First-principles data

Within r²SCAN+rVV10, an Al atom (in C2H6Al; bonded to 2 C, and to 2 O of the surface) of reacted AlMe2Cl (split into C2H6Al (on Al and O) and Cl (on Al)) on bare amorphous Al₂O₃ substrate (at a coverage of 0.90/nm²) (remark: one small patch, and a learned potential made the glass; other products may be lower) is found to have a shortest bond length Al-C of 1.93 Å, a longest bond length Al-C of 2.07 Å, a shortest bond length Al-O (to the surface) of 1.81 Å, a longest bond length Al-O (to the surface) of 1.83 Å and a height above the adsorbate-free surface's top heavy atom of 1.2 Å. Within r²SCAN+rVV10, an Al atom (in C2H6Al; bonded to 2 C, and to O and 2 Ru of the surface) of reacted AlMe3 (split into C2H6Al (on O and Ru) and CH3 (on Ru)) on Ru(0001), with a quarter layer of O in hcp hollows (2×2) (coverage 0.99 per nm²) (remark: other products may be lower) is found to have a shortest bond length Al-C of 1.95 Å, a longest bond length Al-C of 1.99 Å, a bond length Al-O (to the surface) of 1.84 Å, a shortest bond length Al-Ru (to the surface) of 2.50 Å, a longest bond length Al-Ru (to the surface) of 2.91 Å and a height above the adsorbate-free surface's top heavy atom of 1.1 Å.